r2SCAN+rVV10 gives orthorhombic Zn4CoZr (Pmma) a density of states within about 0.4 eV of the Fermi energy of 0.458 states/eV per atom.

PBEsol predicts that P substituting for O in Ru4Cu3O12 (Im-3) (1 in 24) has a density of states within about 0.4 eV of the Fermi energy of 0.660 states/eV per atom.

PBEsol predicts that a neutral Va_Te center in orthorhombic Cu4TeSe5 (Pmmn) (supercell of 40 atoms) has a density of states within about 0.4 eV of the Fermi energy of 0.516 states/eV per atom.

LDA predicts that trigonal Al8CuAgW2 (P312) has a density of states within about 0.4 eV of the Fermi energy of 0.503 states/eV per atom.